Q: What does RPBE//rev-vdW-DF2 give for Si(CH3)2(OH)* → Si(CH3)(OH)* + CH3* on Mo(110)?
A: The forward activation barrier from the adsorbed reactant is 0.70 eV.